First-principles data

Compound	Symmetry	Theory	Remark	Result
RbTcF5	C2/c	r2SCAN shifted to the HSE06 gap	-	refractive index in the long-wavelength limit 1.54; electronic contribution to the dielectric constant 2.39; optical constant n at 589 nm 1.56; Δn(λ → ∞) 0.041; Δn at 589 nm 0.038; Abbe number 42
NaCdInBr₆	P312, no. 149	r2SCAN+rVV10 shifted to the HSE06 gap	-	refractive index in the long-wavelength limit 1.92; electronic contribution to the dielectric constant 3.69; optical constant n at 589 nm 1.98; Δn(λ → ∞) 0.017; Δn at 589 nm 0.018; Abbe number 23
LiSrNb2O6F	I-4m2	r2SCAN shifted to the HSE06 gap	-	refractive index in the long-wavelength limit 1.95; electronic contribution to the dielectric constant 3.78; optical constant n at 589 nm 1.99; Δn(λ → ∞) 0.014; Δn at 589 nm 0.032; Abbe number 28
In4Sb2S9	P-3c1	r2SCAN shifted to the HSE06 gap	-	refractive index in the long-wavelength limit 3.14; electronic contribution to the dielectric constant 9.85; optical constant n at 589 nm 3.67; Δn(λ → ∞) 0.006; Δn at 589 nm 0.073; direct absorption edge (α = 1 μm⁻¹) 1.59 eV
K₃YIr₂O₉	P6₃/mmc, no. 194	r2SCAN shifted to the HSE06 gap	-	refractive index in the long-wavelength limit 2.45; electronic contribution to the dielectric constant 5.99; optical constant n at 589 nm 3.25; Δn(λ → ∞) 0.480; Δn at 589 nm 1.505; direct absorption edge (α = 1 μm⁻¹) 2.19 eV
YCrTeO6	P-31c	r2SCAN+U shifted to the HSE06 gap	-	refractive index in the long-wavelength limit 1.93; electronic contribution to the dielectric constant 3.74; optical constant n at 589 nm 1.97; Δn(λ → ∞) 0.083; Δn at 589 nm 0.092; Abbe number 40
Mg₂Co₃O₈	P6₃mc, no. 186	r2SCAN+U shifted to the HSE06 gap	-	refractive index in the long-wavelength limit 2.58; electronic contribution to the dielectric constant 6.64; optical constant n at 589 nm 2.98; Δn(λ → ∞) 0.388; Δn at 589 nm 0.601; direct absorption edge (α = 1 μm⁻¹) 2.30 eV
RbPmTe₄	P4/nbm, no. 125	r2SCAN+rVV10 shifted to the HSE06 gap	-	refractive index in the long-wavelength limit 2.97; electronic contribution to the dielectric constant 8.79; optical constant n at 589 nm 4.01; Δn(λ → ∞) 0.818; Δn at 589 nm 1.884; direct absorption edge (α = 1 μm⁻¹) 1.90 eV
Rb4Fe2S5	P-1	r2SCAN+rVV10 shifted to the HSE06 gap	-	refractive index in the long-wavelength limit 2.07; electronic contribution to the dielectric constant 4.29; optical constant n at 589 nm 2.24; Δn(λ → ∞) 0.192; Δn at 589 nm 0.260; direct absorption edge (α = 1 μm⁻¹) 2.60 eV
FrSm₂CuS₄	Cmcm, no. 63	r2SCAN+rVV10 shifted to the HSE06 gap	-	refractive index in the long-wavelength limit 2.41; electronic contribution to the dielectric constant 5.82; optical constant n at 589 nm 2.57; Δn(λ → ∞) 0.126; Δn at 589 nm 0.205; direct absorption edge (α = 1 μm⁻¹) 3.17 eV
SrSI	C2/m, no. 12	r2SCAN+rVV10 shifted to the HSE06 gap	-	refractive index in the long-wavelength limit 2.00; electronic contribution to the dielectric constant 3.98; optical constant n at 589 nm 2.07; Δn(λ → ∞) 0.240; Δn at 589 nm 0.299; Abbe number 19
SrWON₂	Pmc2₁, no. 26	r2SCAN shifted to the HSE06 gap	-	refractive index in the long-wavelength limit 2.90; electronic contribution to the dielectric constant 8.40; optical constant n at 589 nm 3.40; Δn(λ → ∞) 0.707; Δn at 589 nm 1.345; direct absorption edge (α = 1 μm⁻¹) 2.18 eV
LiSr₂AgO₄	P4/mmm, no. 123	r2SCAN shifted to the HSE06 gap	-	refractive index in the long-wavelength limit 2.12; electronic contribution to the dielectric constant 4.49; optical constant n at 589 nm 2.24; Δn(λ → ∞) 0.394; Δn at 589 nm 0.524; direct absorption edge (α = 1 μm⁻¹) 3.09 eV
C₁₅H₁₆Cl₂N₂Pd	P-1, no. 2	r2SCAN+rVV10 shifted to the HSE06 gap	-	refractive index in the long-wavelength limit 1.92; electronic contribution to the dielectric constant 3.68; optical constant n at 589 nm 2.04; Δn(λ → ∞) 0.419; Δn at 589 nm 0.530; Abbe number 7.0
Mg₃SeS₂	Cc, no. 9	r2SCAN shifted to the HSE06 gap	-	refractive index in the long-wavelength limit 2.01; electronic contribution to the dielectric constant 4.05; optical constant n at 589 nm 2.08; Δn(λ → ∞) 0.000; Δn at 589 nm 0.001; Abbe number 22
C4H12AlF5N10	Fdd2	r2SCAN+rVV10 shifted to the HSE06 gap	-	refractive index in the long-wavelength limit 1.61; electronic contribution to the dielectric constant 2.59; optical constant n at 589 nm 1.63; Δn(λ → ∞) 0.178; Δn at 589 nm 0.191; Abbe number 43
Nd3Sb5O12	I-43m	r2SCAN shifted to the HSE06 gap	4f levels left out	refractive index in the long-wavelength limit 2.10; electronic contribution to the dielectric constant 4.40; optical constant n at 589 nm 2.17; Abbe number 21; direct absorption edge (α = 1 μm⁻¹) 4.28 eV; calculated energy difference ΔE (absorption onset minus band gap) 0.00 eV
BiInTe₃	P2₁/m, no. 11	r2SCAN+rVV10 shifted to the HSE06 gap	-	refractive index in the long-wavelength limit 3.45; electronic contribution to the dielectric constant 11.9; optical constant n at 589 nm 4.06; Δn(λ → ∞) 0.637; Δn at 589 nm 0.317; direct absorption edge (α = 1 μm⁻¹) 1.13 eV
LaAgSeS	R-3m, no. 166	r2SCAN+rVV10 shifted to the HSE06 gap	-	refractive index in the long-wavelength limit 2.65; electronic contribution to the dielectric constant 7.00; optical constant n at 589 nm 2.89; Δn(λ → ∞) 0.038; Δn at 589 nm 0.060; direct absorption edge (α = 1 μm⁻¹) 2.65 eV
C₈H₇CuF₃N₄O₄S	Cc, no. 9	r2SCAN+rVV10 shifted to the HSE06 gap	-	refractive index in the long-wavelength limit 1.64; electronic contribution to the dielectric constant 2.69; optical constant n at 589 nm 1.66; Δn(λ → ∞) 0.083; Δn at 589 nm 0.084; Abbe number 42
Cu₂(SO₄)₃	R-3, no. 148	r2SCAN shifted to the HSE06 gap	-	refractive index in the long-wavelength limit 2.46; electronic contribution to the dielectric constant 6.08; optical constant n at 589 nm 2.77; Δn(λ → ∞) 0.037; Δn at 589 nm 0.930; direct absorption edge (α = 1 μm⁻¹) 1.72 eV
MgGa2S4	P-42m	r2SCAN shifted to the HSE06 gap	-	refractive index in the long-wavelength limit 2.21; electronic contribution to the dielectric constant 4.90; optical constant n at 589 nm 2.30; Δn(λ → ∞) 0.013; Δn at 589 nm 0.018; Abbe number 19
FeHBr₄	Cc, no. 9	r2SCAN+U+rVV10 shifted to the HSE06 gap	-	refractive index in the long-wavelength limit 1.96; electronic contribution to the dielectric constant 3.83; optical constant n at 589 nm 2.11; Δn(λ → ∞) 0.178; Δn at 589 nm 0.214; direct absorption edge (α = 1 μm⁻¹) 2.76 eV
Rb₄YNp₃O₁₂	Im-3m, no. 229	r2SCAN shifted to the HSE06 gap	-	refractive index in the long-wavelength limit 2.04; electronic contribution to the dielectric constant 4.15; optical constant n at 589 nm 2.11; Abbe number 15; direct absorption edge (α = 1 μm⁻¹) 2.90 eV; calculated energy difference ΔE (absorption onset minus band gap) 0.13 eV